DFT (PBEsol) run on α-cristobalite SiO₂(101) surface with 4.9 single silanol groups per nm², band of the antisymmetric Sn-N stretch of N bonded to two C and Sn (mixed with the skeletal bend at N bonded to two C and Sn; 2 modes per cell) at the reacting site after the step O-SiMe3* + Sn(NMe2)4 → O-Sn(NMe2)3* + SiMe3(NMe2) (earlier: SiMe3(NMe2) binds at O-H and loses NMe2 as HNMe2), simulation cell of 1.6 nm² (remark: not checked against measurements; the product may have lower forms) finished: infrared intensity (per cell, field normal to the surface) = 6.7 km/mol
r2SCAN meta-GGA run on GaSb [F-43m], recoiling Sb atom, bonded to 4 Ga, 144-atom cell at 0 K, kicked along [-0.2 -1 -0.57], 29° from pointing at a bonded neighbour, on a line that passes 1.3 Å from the Ga atom 2.3 Å ahead, one trajectory after a recoil of 14.3 eV (remark: not checked against measurements) finished: potential energy over the perfect crystal's (at the trajectory's highest frame) = 11.59 eV
LAK on r²SCAN geometries run on amorphous oxide of In and Zn in the atomic ratio 1:3, Zn atom (bonded to 3 O; to 4 O without the defect; 2.13 Å from the defect) at an O vacancy with one H 4.1 Å away (charge -1; as H on metal; the missing O was bonded to 1 In and 3 Zn; the metals nearest to the vacant site are In at 1.4 Å, Zn at 1.8 Å, Zn at 2.1 Å, Zn at 2.7 Å and Zn at 3.3 Å) (remark: such values missed their lab check; a learned potential made the glass; it may ionize in a larger cell; metals trap two of the electrons, and in HSE06 such forms are almost never as stable as charge +1) finished: quadrupole coupling C_Q of ⁶⁷Zn = 28.0 MHz
rev-vdW-DF2 run on interstitial S in the Rh(100) subsurface, 1.7 S atoms/nm², lowest-energy site 2.15–4.3 Å below the surface finished: largest displacement of a host atom = 1.19 Å, strain energy of the host lattice = 2.92 eV
r²SCAN molecular dynamics run on Cl-covered Si₀.₅Ge₀.₅(100)(2×1) (two Cl per dimer, one on each atom), one impact of a neutral 25 eV Ar atom, vertical incidence, aimed 0.1 Å from the highest Si, line passing 0.64 Å from an Cl at z = +1.9 Å and 0.10 Å from an Si at z = 0 (z up from the top), slab 0 K, at the projectile's peak force (remark: one trajectory, not a mean) finished: force on the projectile = 29.7 eV/Å, distance from the projectile to the nearest Cl atom = 1.67 Å, depth of the projectile (below the host's highest atom, negative above it) = -3.13 Å, kinetic energy of the projectile = 7.65 eV
ωB97M-V//r²SCAN+rVV10 run on MgF₂(110) facet, reaction Mg(C2H5)* + F* + Zn(C2H5)2(g) → Mg(C2H5)2* + ZnF(C2H5)(g) at a top Mg atom (originally bonded to 5 F), cell area 1.58 nm² (remark: not checked against measurements) finished: reaction energy of the ligand's uptake = 2.52 eV
r2SCAN meta-GGA run on titanium monosilicide [Pnma, orthorhombic], zirconium replacing titanium, chemical-potential range limited by precipitation of the pure elements or by vacancies forming spontaneously, without other compounds as competing phases (remark: not checked against measurements) finished: solution energy (Ti-rich, Zr from bulk Zr) = -0.03 eV, solution energy (Si-rich, Zr from bulk Zr) = -1.64 eV
r²SCAN+rVV10 run on initially bare amorphous InGaZnO4, after adsorbing 6.0 HCl per nm², 1.16 nm² cell (remark: a rebuilt layer, which a real surface needn't reach; one patch of a glass that a learned potential made) finished: mean Bader charge (added Cl bonded to 1 Ga) = -0.60 e, mean Cl-Ga bond length (added Cl bonded to 1 Ga) = 2.164 Å
harmonic transition-state theory on optB88-vdW//rev-vdW-DF2 run on the reaction Ru(CH2CHCHCH2)(PhEt)* → Ru(PhEt)* + CH2CHCHCH2* on Ru(0001) precovered with 1.3 PhEt per nm², 1.59 nm² cell, PhEt: ethylbenzene (remark: the same calculation in rev-vdW-DF2 missed its lab check on clean surfaces' barriers; the barrier may be far too high, as the path may not begin at the reactant's lowest pose; DFT didn't follow the whole path; may be too fast, as any rise to the separated fragments isn't counted) finished: log10 of the reaction probability per collision from the gas (300 °C, if the layer doesn't block it) = 0.0
r2SCAN meta-GGA run on ditantalum nitride [P3̄m1, trigonal], freestanding 1.47-nm-thick (0001)-oriented thin film, 9-atomic-layer slab, Ta-terminated on both sides, unrelaxed spacing of 1.26 Å to the subsurface N layer finished: density of states at the Fermi level = 0.310 states/(eV atom)
CCSD(T)//ωB97X-D3(BJ) run on ion-pair production in the gas phase (e + Fe(CO)₃(OH₂) → H₂O⁺ + Fe(CO)₃⁻ + e) (remark: not checked against measurements; some of this molecule's thresholds have a large triples correction; spin-contaminated; a ground state's spin is unsure) finished: thermochemical threshold energy at 0 K = 11.69 eV
r²SCAN+rVV10 run on (0001) surface of hexagonal (P-3m1) La2O3, no adsorbates, lowest of the terminations tested (remark: not checked against measurements) finished: surface energy = 0.97 J/m²